Simulation summary

With DD-RSH-CAM, we obtain for Ca1 I4 Sn1 (C2/m) a computed minimum direct band gap of 3.413 eV.

Calculations on Pd2 Ti1 (I4/mmm) (uniaxial [100] strain of +3%, laterally clamped) with MEAM (force field) yield a total energy per atom referenced to zero strain of 7.678 meV/atom and a tension-positive uniaxial stress of 5.299 GPa.

With LDA, we obtain for Al2 Mg2 Se5 (P-3m1) (pressure: 3 GPa) a CBM effective mass of 0.18 m0.

Calculations on B2 Ge1 Mg1 N4 (I-42m) with LDA yield a harmonic mean of the directional hole effective masses of 0.700 m0.

Calculations on Cs3NiO2 (P42/mnm) with r²SCAN yield a DOS near EF (about ±0.4 eV) of 0.464 states/eV per atom, a spin polarization near EF of -99.93 % and a maximum site-projected spin moment of 0.800 μB.

With PBEsol+DMFT, we obtain for Co4 Ir2 Ni1 Rh1 (P4/mmm) a computed bandgap of 0.00 eV.

Calculations on ordered CdSe0.125Te0.875 (Pmm2) with PBEsol (remark: without LO-TO splitting) yield a maximum zone-center phonon frequency (no LO-TO splitting) of 170 cm^-1.

With PBEsol, we obtain for La2CuAu3Sn4 (P-4m2) (-0.8% biaxial strain in the (110) plane) a DOS near EF (about ±0.2 eV) of 0.387 states/eV per atom, a total energy per atom referenced to zero strain of 1.385 meV/atom and a mean biaxial stress (tension positive) of -1.091 GPa.

With r²SCAN, we obtain for LiO3 (Imm2) (+2.4% shear strain between [010] and [100]) a ⟨dNN⟩ of 1.532 angstrom, a shortest bond length from Li to its first coordination sphere of 2.074 angstrom and a longest Li bond length in the first coordination shell of 2.223 angstrom.

With r²SCAN, we obtain for Au6ZnGa (Cmmm) (+1.5% shear strain between [010] and [100]) a computed bandgap of 0.00 eV.

With r²SCAN, we obtain for Cs2 Li2 O4 Rh1 (Immm) ((001) plane strained biaxially by +3%) a lattice parameter along the a axis of 3.620 angstrom, a unit-cell edge length b of 6.427 angstrom, a unit-cell parameter c of 13.09 angstrom, a ρ of 4.869 g/cc, a ⟨dNN⟩ of 2.183 angstrom and a shortest bond length from Cs to its first coordination sphere of 3.119 angstrom.

With LC-ωPBE, we obtain for Bi1 Cs2 I6 In1 (R3) a computed bandgap of 6.40 eV.

Calculations on AgCuInGaSe4 (I-4) (+3% biaxial strain in the (100) plane) with SOGGA yield a total energy per atom referenced to zero strain of 7.296 meV/atom and a mean biaxial stress (tension positive) of 1.630 GPa.

With rVV10, we obtain for C6H12P2O8 (P-1) (remark: without LO-TO splitting) a maximum zone-center phonon frequency (no LO-TO splitting) of 3356 cm^-1.

With SevenNet-l3i5 (machine-learned potential), we obtain for Pt1 Ru1 (R-3m) a K0 of 282 GPa.

With PBEsol+DMFT, we obtain for Fe1 H6 Li1 Na2 (Fm-3m) a largest paramagnetic-state d-shell local moment at long times of 1.134 μB and a highest instantaneous on-site magnetic moment of the d electrons of 1.629 μB.

With r²SCAN, we obtain for Mo3 V2 W2 (C2/m) a lattice parameter along the a axis of 9.332 angstrom, a unit-cell edge length b of 4.410 angstrom, a unit-cell parameter c of 5.152 angstrom, a ρ of 11.92 g/cc, a ⟨dNN⟩ of 2.674 angstrom and an angle between the a and c axes of the conventional cell of 95.60 deg.

Calculations on Nb1 Sb1 Ti2 (Ama2) ((001) plane strained biaxially by -2.25%) with r²SCAN yield a lattice parameter along the a axis of 5.119 angstrom, a unit-cell edge length b of 7.155 angstrom, a unit-cell parameter c of 7.669 angstrom, a ρ of 7.340 g/cc, a ⟨dNN⟩ of 2.658 angstrom and a shortest bond length from Ti to its first coordination sphere of 2.559 angstrom.

With HSE06, we obtain for Sc4RhCo3 (P4/mmm) (remark: doubtful: it includes the strain energy of another functional's geometry) a formation energy per atom of -0.47 eV/atom.

Calculations on Co8 Fe3 Ir3 (Cmmm) ([010] axis strained uniaxially by -1.5%) with PBEsol yield an average volume per atom of 11.3 Å3/atom.

With revTPSS, we obtain for Hg2 Pb3 S4 Se1 (I-4m2) (remark: doubtful: it includes the strain energy of another functional's geometry) a formation energy per atom of -0.20 eV/atom.

Calculations on Ca5Bi2O2 (P4/mmm) (+3.6% biaxial strain in the (001) plane, other dimensions held) with SOGGA11 yield a strong optical absorption onset E_onset at 10 μm⁻¹ of 1.792 eV, a spectral reflectance at 589 nm of 32.55 %, a refractive index at 589 nm of 3.374, an extinction coefficient at 589 nm of 0.936, a refractive index at 193 nm of 0.942 and an extinction coefficient at 193 nm of 1.517.

Calculations on As1 B1 In3 P3 (P3m1) with HSE06 yield a computed bandgap of 0.00 eV.

With PBEsol+DMFT, we obtain for Hf4 Ru5 Zn1 (P4/mmm) a computed bandgap of 0.00 eV.

Calculations on F6 K1 Ta1 (P4_2/mcm) with HSE06 yield a computed bandgap of 8.71 eV.

With PBEsol, we obtain for La2 N4 Nb1 O2 Ta1 (Pm) a lowest optical phonon frequency at Γ (imaginary shown as negative) of 51.08 cm^-1, a mean clamped-ion dielectric constant of 10.30 and a n_avg (long-wavelength limit, mean over directions) of 3.209.

With PBEsol, we obtain for argyrodite Li6PO5Br a CBM effective mass of 0.54 m0.

With GAM, we obtain for TiCoNiZn (F-43m) a lowest optical phonon frequency at Γ (imaginary shown as negative) of 201.2 cm^-1.

Calculations on H8 N2 S2 Sn4 (C2/c) with r2SCAN+rVV10 yield a lattice parameter along the a axis of 14.28 angstrom, a unit-cell edge length b of 5.548 angstrom, a unit-cell parameter c of 13.35 angstrom, a ρ of 3.656 g/cc, a ⟨dNN⟩ of 1.769 angstrom and an angle between the a and c axes of the conventional cell of 98.90 deg.

Calculations on IrCo4Ni3 (P3m1) with LDA yield a DOS near EF (about ±0.2 eV) of 1.320 states/eV per atom, a spin polarization near EF of -47.25 % and a maximum site-projected spin moment of 1.642 μB.

With HSEsol, we obtain for L12 Ni3Sn (Pm-3m) ([001] axis strained uniaxially by +2.4%) an average Fermi velocity of 3.189 10⁵ m/s.

Calculations on CrB-type YGe with LDA yield a computed bandgap of 0.00 eV. In the lab, YGe (Cmcm) shows a band gap of 0 eV (metallic, no gap).